{"formula": "monoclinic CrAgSrTe3", "sg": "P21/m, monoclinic", "xc": "DFT-LDA", "largest atomic spin magnetic moment [μ_B]": 3.195}
{"formula": "ErSeI", "sg": "Pmmn", "case": "sheet, 2 layers", "xc": "HISS", "remark": "not the ground state", "largest atomic spin magnetic moment [μ_B]": 3.000}
{"formula": "orthorhombic VScO3", "sg": "Pnma, orthorhombic", "case": "(001) surface, 5.0 Å film", "xc": "GGA-PBEsol", "remark": "doubtful: the result may have an error that comes from the set-up or the analysis", "largest atomic spin magnetic moment [μ_B]": 1.424}
{"formula": "tetragonal GaTaO4 (gallium orthotantalate)", "sg": "I41md, tetragonal", "case": "W_Ta defect, 1 in 8", "xc": "RS-DDH", "remark": "doubtful: the result may have an error that comes from the set-up or the analysis", "largest atomic spin magnetic moment [μ_B]": 0.529}
{"formula": "trigonal Zn2Ni3Mn", "sg": "P-3m1, trigonal", "case": "(10-10) surface, 3.5 Å film", "xc": "r²SCAN", "remark": "doubtful: the result may have an error that comes from the set-up or the analysis", "largest atomic spin magnetic moment [μ_B]": 4.059}
{"formula": "triclinic Zn2CuP2O8", "sg": "P-1, triclinic", "case": "(001) surface, 18.4 Å film", "xc": "r²SCAN", "largest atomic spin magnetic moment [μ_B]": 0.703}
{"formula": "rhombohedral NiB2VO6", "sg": "R-3, rhombohedral", "xc": "r²SCAN", "remark": "not the ground state", "largest atomic spin magnetic moment [μ_B]": 1.653}
{"formula": "orthorhombic BaVS3 (barium vanadium trisulfide)", "sg": "C2221, orthorhombic", "case": "(110) surface, 17.2 Å film", "xc": "r²SCAN", "largest atomic spin magnetic moment [μ_B]": 1.013}